DFT results

crystal & symmetry & functional & result \\
\hline
C$_8$H$_{20}$ClCrNO$_3$ & C2, No. 5 & r²SCAN+rVV10 & number of 2p electrons per nitrogen atom in filled states 3.0; mean energy of the filled nitrogen 2p states measured from the valence band edge -5.74 eV; number of 1s electrons per hydrogen atom in filled states 0.7; mean energy of the filled hydrogen 1s states measured from the valence band edge -4.06 eV; number of 3d electrons per chromium atom in filled states 4.0; mean energy of the filled chromium 3d states measured from the valence band edge -3.07 eV \\
HfBiSe & P3m1, No. 156 & r²SCAN+rVV10 & plasma energy 3.93 eV; √⟨v_F²⟩ 6.05 ×10⁵ m/s; interconnect figure of merit ρλ 21.0 ×10⁻¹⁶ Ω m²; minimum plasma energy ħω_p 0.82 eV; maximum plasma frequency 4.78 eV; figure of merit ρλ along the optimal transport axis 14.5 ×10⁻¹⁶ Ω m² \\
Na3PuBr6 & R3 & DFT-HSE06 & calculated E$_g$^dir 3.53 eV \\
V6CoSn & Pm-3 & r²SCAN with spin–orbit coupling & MCA constant 0.38 MJ/m³; magnetic anisotropy energy (MAE) 0.26 meV per magnetic atom \\
Au$_3$Rh$_2$Ca$_8$ & Cmmm, No. 65 & DFT-r2SCAN & colour parameter L* 81; a* (CIELAB colour) 2; color parameter b* 6; C* 6 \\
IrLa$_2$SrO$_6$ & P2$_1$/c, No. 14 & DFT-r2SCAN & maximum integrated spin magnetization within an atomic sphere 0.49 Bohr magnetons; altermagnetic stabilisation energy, min E$_{other}$ − min E$_{AM}$ -2.4 meV per magnetic atom \\
Ga$_4$Cu$_2$NiSr & R$\bar{3}$m, No. 166 & DFT-r2SCAN & minimum Cu–Ga interatomic distance 2.49 Å; minimum Ni–Ga interatomic distance 2.52 Å; minimum Sr–Ga interatomic distance 3.21 Å \\
Sn$_6$LaCa & P4/mmm, No. 123 & DFT-r2SCAN & colour parameter L* 90; a* (CIELAB colour) 0.00; color parameter b* 5; C* 5 \\